First-principles data

* m-HfO₂ (111) slab in vacuum (P21/c, 5 cation layers), with 3 adsorbed H₂O per face in a 49 Å² surface unit cell: r2SCAN+rVV10 (remark: not checked against measurements; sensitive to the arrangement of H; the k-mesh can miss a band edge) electron affinity from the bulk CBM, averaged over both surfaces 2.12 eV